Computed values

compound, space group, case, theory, result
TaGaO4, F-43m, -, r2SCAN meta-GGA, lowest optical phonon at the zone centre (negative if imaginary) 18.93 cm⁻¹; mean electronic relative permittivity 2.248; long-wavelength refractive index (mean over directions) 1.499; birefringence (extraordinary less ordinary index) 0.000
L12 TaRh3, Pm-3m, +2.4% uniaxial strain along [001], WC, density of states within about 0.2 eV of the Fermi level 0.552 states/eV per atom; mean Fermi velocity 5.142 10⁵ m/s
CaAg2Cl4, C2/m, -, DFT (PBEsol), bulk modulus 23 GPa
L12 Co3Ti, Pm-3m, -3.6% isotropic strain within the (111) plane, DFT-LDA, net moment 0.0 μB/atom